Simulation summary

[PBE0-D3(BJ)] gas-phase reaction MgCl(OH) → MgCl + OH: d(Mg-O) to the leaving ligand in the reactant = 1.761 angstrom, total Wiberg-Mayer bond order to the leaving ligand = 0.32, relaxed stretching force constant of the bond being broken = 173 N/m, q_Bader(LG), reactant (LG = leaving group) = -0.88 e, De (frozen fragment geometries) = 434 kJ mol⁻¹
[PBE0-D3(BJ)] gas-phase reaction Mg(OEt)2 → Mg(OEt) + OEt: d(Mg-O) to the leaving ligand in the reactant = 1.758 angstrom, total Wiberg-Mayer bond order to the leaving ligand = 0.31, relaxed stretching force constant of the bond being broken = 351 N/m, q_Bader(LG), reactant (LG = leaving group) = -0.88 e, De (frozen fragment geometries) = 380 kJ mol⁻¹
[PBE0-D3(BJ)] gas-phase reaction Mg(OAc)2 → Mg(OAc) + OAc: d(Mg-O) to the leaving ligand in the reactant = 1.999 angstrom, total Wiberg-Mayer bond order to the leaving ligand = 0.30, q_Bader(LG), reactant (LG = leaving group) = -0.88 e, De (frozen fragment geometries) = 537 kJ mol⁻¹